DFT results

Compound, System, Theory, Remark, Result
adsorbed CH3C layer on the Si-terminated (210) surface of HfSi (lattice constants b < c < a), slab cell with a surface area of 1.07 nm², rev-vdW-DF2, not checked against measurements, "average formation energy per adsorbate at a coverage of 0.9 nm⁻², relative to gas-phase CH4 and H2 1.65 eV; average formation energy per adsorbate at a coverage of 1.9 nm⁻², relative to gas-phase CH4 and H2 1.61 eV; average formation energy per adsorbate at a coverage of 3.7 nm⁻², relative to gas-phase CH4 and H2 1.62 eV; average formation energy per adsorbate at a coverage of 5.6 nm⁻², relative to gas-phase CH4 and H2 1.81 eV; average formation energy per adsorbate at a coverage of 6.5 nm⁻², relative to gas-phase CH4 and H2 1.89 eV; average formation energy per adsorbate at a coverage of 7.5 nm⁻², relative to gas-phase CH4 and H2 1.98 eV"
a-InGaZnO4 at a low density of 5.53 g/cm³, "O atom (neighbours Ga at 1.90 Å (which has 5 O), Zn at 2.03 Å (5 O), In at 2.11 Å (3 O), Ga at 2.30 Å (5 O); 4.08 Å from the defect) at an O vacancy holding one H (charge 0; as H on metal; the missing O was bonded to 2 In, 1 Ga and 1 Zn; nearest metals Zn at 1.6 Å, In at 2.1 Å, In at 2.7 Å, Ga at 3.2 Å and Zn at 3.5 Å)", DFT (r2SCAN), a learned potential made the glass; this form is never the stable one in HSE06, local s spin magnetization inside the PAW sphere 0.003 electrons; p-orbital spin population in the atom's PAW sphere 0.058 electrons